Simulation summary

H added to a regular Si-Si bond near the interface of SiO₂ on unstrained Si₀.₂₅Ge₀.₇₅(001) (0.7 Å deep in Si₀.₂₅Ge₀.₇₅, measured from interface 2) was studied in r2SCAN (remark: one site in one model; the passivant doesn't stay bonded at the defect; the defect moves or rebonds away from this site; its rebonding leaves an atom further out short of a bond; this method missed its lab check), where its Si-H bond length (charge state -1) equals 1.509 Å, its harmonic Si-H stretch wavenumber (charge state -1) equals 2058 cm-1, its anharmonic Si-H stretch wavenumber (charge state -1) equals 1989 cm-1, its harmonic Si-D stretch wavenumber (charge state -1) equals 1480 cm-1 and its anharmonic Si-D stretch wavenumber (charge state -1) equals 1445 cm-1. Within PBEsol ΔSCF on r2SCAN geometries, Li on Ga's site next to Ti on Ga's site in beta-Ga2O3 (C2/m) (charge -1, on the Ga site with 6 O at 1.94 to 2.07 Å, atom: Ti with 6 O at 1.79 to 2.21 Å, part of the defect) (remark: such values missed their lab check, which had only other elements; less sure, as charge may have moved towards the hole) is found to have a core-level Ti 2p binding-energy shift (relative to Ti on Ga's site at charge +1) of -1.01 eV.